DFT results

orthorhombic ordered ScAs₀.₂₅P₀.₇₅ (Cmmm, #65) / r²SCAN / plasma frequency ω_p: 2.43 eV / √⟨v_F²⟩: 6.48 ×10⁵ m/s / product of resistivity and mean free path: 55.7 ×10⁻¹⁶ Ω m² / lowest free-carrier plasma energy: 2.33 eV / highest plasma frequency ω_p in any direction: 2.63 eV / resistivity–mean free path product along the best axis: 48.9 ×10⁻¹⁶ Ω m²
orthorhombic Th₂FeB₁₀ (Pbam, #55) / r²SCAN / plasma frequency ω_p: 3.22 eV / √⟨v_F²⟩: 4.22 ×10⁵ m/s / product of resistivity and mean free path: 21.3 ×10⁻¹⁶ Ω m² / lowest free-carrier plasma energy: 2.75 eV / highest plasma frequency ω_p in any direction: 3.83 eV / resistivity–mean free path product along the best axis: 16.1 ×10⁻¹⁶ Ω m²